SOGGA run on PtRh3Al4 (Im-3m) (remark: doubtful: the cell and its end members may not have kept one structure) finished: energy of mixing from RhAl and PtAl in the Pm-3m structure = 17.14 meV/atom
MACE-MPA-0 (machine-learned potential) run on tetragonal Al2PtRh (P4/mmm, #123) (remark: doubtful: the cell and its end members may not have kept one structure) finished: energy of mixing from RhAl and PtAl in the Pm-3m structure = -9.350 meV/atom